Simulation summary

Formula  Case  Theory  Remark  Result
reaction Al(hfac)(CH3)2* → Al(CH3)2* + hfac* on Al/Cu-terminated η2-CuAl(001) (axes b < c < a)  hfac: hexafluoroacetylacetonate  optB88-vdW//rev-vdW-DF2  the same calculation in rev-vdW-DF2 missed its lab check; the path may rise further; a lower path, on which other bonds change too, may exist; only an estimate, as no saddle converged  activation energy from the adsorbed reactant 1.12 eV; Ea,app (from the gas-phase reactant) -1.94 eV
CH3C(C)CH3* → CH3C(C)CH2* + H* on the Al-terminated D0₂₃ ZrAl3(110) surface  -  RPBE//rev-vdW-DF2  -  activation energy from the adsorbed reactant 1.41 eV
HCOOH(ads) → HCO(ads) + OH(ads) on ethylbenzene-precovered Mo(321) (1.2 PhEt per nm²)  1.67 nm² cell, PhEt: ethylbenzene  rev-vdW-DF2  this method missed its lab check on clean surfaces' barriers  activation energy from the adsorbed reactant 0.25 eV; reverse reaction barrier with respect to separately adsorbed products 1.97 eV
the reaction CH2CHCH* → C2H2* + CH2* on Co/Si-terminated CoSi2(110)  -  rev-vdW-DF2  this method missed its lab check  activation energy from the adsorbed reactant 1.23 eV
(hexafluoroacetylacetonato)(1,5-cyclooctadiene) Cu H-loss step Cu(hfac)(cod)* → Cu(cyclo[CH2CH2CHCHCH2CHCHCH])(hfac)* + H* on Al-terminated θ-CuAl2(001) precovered with 3.8 CH3 per nm²  1.83 nm² cell, cod: 1,5-cyclooctadiene, hfac: hexafluoroacetylacetonate  rev-vdW-DF2  this method missed its lab check on clean surfaces' barriers; the surface itself rearranges; a bond is so stretched that an adsorbate may be little more than its pieces; an adsorbed state may be short-lived; it may split as it lands; the search may have missed a lower arrangement of the layer  activation energy from the adsorbed reactant 1.82 eV
reaction Rh(MeCp)(chd)* → Rh(chd)* + (MeCp)* on Rh(111) precovered with 7.6 CO per nm²  1.57 nm² cell, chd: 1,3-cyclohexadiene  r²SCAN+rVV10//rev-vdW-DF2  the same calculation in rev-vdW-DF2 missed its lab check on clean surfaces' barriers; the saddle is mainly another motion than the bond's breaking; the slab's lower magnetic state isn't used  activation energy from the adsorbed reactant 0.32 eV
the reaction Si2H6* → 2 SiH3* on Ni-terminated δ-Ni2Si(100) (axes b < a < c) precovered with 13.4 Si per nm²  1.05 nm² cell  r²SCAN+rVV10//rev-vdW-DF2  the same calculation in rev-vdW-DF2 missed its lab check on clean surfaces' barriers  activation energy from the adsorbed reactant 1.26 eV; Ea,app (from the gas-phase reactant) 0.82 eV
CH3CH2I* → CH3CHI* + H* on Ru(0001) with 1.9 chd per nm²  1.59 nm² cell, chd: 1,3-cyclohexadiene  rev-vdW-DF2  this method missed its lab check on clean surfaces' barriers; only an estimate, as no saddle converged; further bonds break past the saddle; the top lies below the separated reactants or products  activation energy from the adsorbed reactant 0.64 eV
reaction Ni(CH2CHCH2)(Cp)* → Ni(CH2CHCH2)* + (Cp)* on Al/Ni-terminated NiAl(110) precovered with 10.7 H per nm²  0.94 nm² cell  optB88-vdW//rev-vdW-DF2  the same calculation in rev-vdW-DF2 missed its lab check on clean surfaces' barriers; a lower path may have been missed; DFT didn't follow the whole path  activation energy from the adsorbed reactant 0.82 eV; Ea,app (from the gas-phase reactant) 0.15 eV
the reaction SiH4* → SiH3* + H* on Si-terminated tetragonal MoSi2(112) precovered with 1.8 C6H6 per nm²  1.65 nm² cell  optB88-vdW//rev-vdW-DF2  the same calculation in rev-vdW-DF2 missed its lab check on clean surfaces' barriers  activation energy from the adsorbed reactant 0.55 eV; Ea,app (from the gas-phase reactant) 0.16 eV
the reaction Mo(HCl)(NH)* → Mo(NH)* + HCl* on Mo/N-terminated β-Mo2N(001)  -  RPBE//rev-vdW-DF2  -  activation energy from the adsorbed reactant 0.43 eV
elementary step cyclo[CH(SiI)CHCHCHCH]* → cyclo[CH(Si)CHCHCHCH]* + I* on NiSi(010) with mixed Ni/Si termination (lattice setting b < a < c)  -  r²SCAN+rVV10//rev-vdW-DF2  the same calculation in rev-vdW-DF2 missed its lab check; the saddle has no imaginary mode on a rigid slab  activation energy from the adsorbed reactant 0.39 eV
TaCl5* dissociation into TaCl4* and Cl* on Si-terminated TaSi2(10-12) with 17.7 preadsorbed Ta atoms per nm²  1.53 nm² cell  RPBE//rev-vdW-DF2  the surface itself rearranges; an adsorbed state may be short-lived; it may split as it lands; the layer has a lower arrangement that the search missed  activation energy from the adsorbed reactant 0.91 eV
NH* dissociation into H* and N* on Ir(211) with 9.1 preadsorbed NH per nm²  1.09 nm² cell  r²SCAN+rVV10//rev-vdW-DF2  the same calculation in rev-vdW-DF2 missed its lab check on clean surfaces' barriers; the barrier may be too high, as the path starts above the reactants' lowest state; the layer rearranges into a higher form than its reference, and a lower one may exist  activation energy from the adsorbed reactant 1.25 eV; transition-state energy relative to that on the clean surface, both referenced to the gas phase 1.33 eV
MoCl4* dissociation into MoCl3* and Cl* on Si-terminated Mo3Si(110) with 14.8 preadsorbed H atoms per nm²  1.35 nm² cell  RPBE//rev-vdW-DF2  an adsorbed state may be short-lived; the saddle has no imaginary mode on a rigid slab; the layer rearranges into a higher form than its reference, and a lower one may exist  activation energy from the adsorbed reactant 0.46 eV
reaction HN(CH3)2* → N(CH3)2* + H* on Al-terminated γ-TiAl(110) precovered with 17.5 Al per nm²  1.37 nm² cell  optB88-vdW//rev-vdW-DF2  the same calculation in rev-vdW-DF2 missed its lab check on clean surfaces' barriers  activation energy from the adsorbed reactant 0.79 eV; reverse reaction barrier with respect to separately adsorbed products 1.23 eV; Ea,app (from the gas-phase reactant) -0.35 eV; transition-state energy relative to that on the clean surface, both referenced to the gas phase -0.24 eV
reaction Hf(CH3O)(MeCp)* → Hf(MeCp)* + CH3O* on Si-terminated HfSi(210) (axes b < c < a)  -  optB88-vdW//rev-vdW-DF2  the same calculation in rev-vdW-DF2 missed its lab check  activation energy from the adsorbed reactant 1.68 eV
reaction Al(CH3)* → Al* + CH3* on Al/Rh-terminated RhAl(110) precovered with 5.9 P per nm²  1.01 nm² cell  rev-vdW-DF2  this method missed its lab check on clean surfaces' barriers; the surface itself rearranges; the barrier may be too low, as DFT didn't follow the whole path  activation energy from the adsorbed reactant 1.43 eV; reverse reaction barrier with respect to separately adsorbed products 1.32 eV; transition-state energy relative to that on the clean surface, both referenced to the gas phase -0.05 eV